Simulation summary

Compound	Symmetry	System	Functional	Mean atomic volume [Å³/atom]
rhombohedral SnCdO$_{3}$	-	+2.4% uniaxial strain along [1-100]	r2SCAN+D3(BJ)-ATM	13
tetragonal Cr$_{4}$ScC$_{4}$	I4/m	at 6 GPa	DFT-PBEsol	10
rhombohedral Sn$_{3}$TiS$_{7}$Se	R3m	+1% uniaxial strain along [0001]	DFT-HSE06	23
LiRhSe2	P-3m1	at 4 GPa	DFT-PBEsol	16